Simulation summary

| Crystal | Symmetry | Case | Theory | Remark | Result |
|---|---|---|---|---|---|
| theta-alumina | - | Ni interstitial defect, minimum-energy geometry along the jump path | HSE06 | not checked against measurements | algebraically smallest eigenvalue of P_ij, the elastic dipole tensor, in the 0 charge state (positive if the crystal expands) 9.3 eV; intermediate principal elastic dipole component, charge 0 (sign convention: positive = expansive) 16.7 eV; largest principal value of the elastic dipole tensor in charge state 0 (positive for lattice expansion) 19.0 eV |
| hafnium oxide (HfO2) | No. 29 | La–vacancy complex (La_Hf–Va_O), global-minimum configuration found for each charge state | r²SCAN | not checked against measurements | lowest principal value of the elastic dipole tensor for q = +1, E_F = E_VBM (positive = expansive) 7.8 eV; intermediate principal value of the elastic dipole tensor (positive = expansive) for charge state +1, Fermi level at the VBM 12.5 eV; maximum eigenvalue of the elastic dipole tensor P_ij for q = +1 and E_F = E_VBM (positive = expansive) 14.0 eV |
| 4H-silicon carbide | - | Ga–P complex (Ga_Si–P_C), global-minimum configuration found for each charge state | r²SCAN | not checked against measurements | algebraically smallest eigenvalue of P_ij, the elastic dipole tensor, in the 0 charge state (positive if the crystal expands) 20.3 eV; intermediate principal elastic dipole component, charge 0 (sign convention: positive = expansive) 22.8 eV; largest principal value of the elastic dipole tensor in charge state 0 (positive for lattice expansion) 22.9 eV |
| monoclinic zirconia | - | C–Nb complex (C_O–Nb_Zr), global-minimum configuration found for each charge state | r²SCAN | not checked against measurements | lowest principal value of the elastic dipole tensor for q = +3, E_F = E_VBM (positive = expansive) -4.3 eV; intermediate principal value of the elastic dipole tensor (positive = expansive) for charge state +3, Fermi level at the VBM 1.8 eV; maximum eigenvalue of the elastic dipole tensor P_ij for q = +3 and E_F = E_VBM (positive = expansive) 7.6 eV |
| α-quartz silica | No. 154 | Hf–S complex (Hf_Si–S_O), global-minimum configuration found for each charge state | DD-r2SCAN | the supercell may bias an open shell's anisotropy; not checked against measurements | lowest principal value of the elastic dipole tensor for q = +1, E_F = E_VBM (positive = expansive) -1.5 eV; intermediate principal value of the elastic dipole tensor (positive = expansive) for charge state +1, Fermi level at the VBM 4.6 eV; maximum eigenvalue of the elastic dipole tensor P_ij for q = +1 and E_F = E_VBM (positive = expansive) 15.0 eV |
| β-Ga2O3 | C2/m | Ca on Ga's site next to interstitial Ga, in its lowest form at each charge | DD-r2SCAN | not checked against measurements | lowest principal value of the elastic dipole tensor for q = +2, E_F = E_VBM (positive = expansive) 14.7 eV; intermediate principal value of the elastic dipole tensor (positive = expansive) for charge state +2, Fermi level at the VBM 19.0 eV; maximum eigenvalue of the elastic dipole tensor P_ij for q = +2 and E_F = E_VBM (positive = expansive) 35.1 eV |